Calculated properties

Pt₂CuAl (space group P4/mmm), Ge-for-Al substitution (GeAl), 1 out of 8 / LDA / DOS near EF (about ±0.4 eV) 0.205 states/eV per atom
Pt₃S₂Se₄ (space group P3m1) / optB88-vdW / DOS near EF (about ±0.4 eV) 0.208 states/eV per atom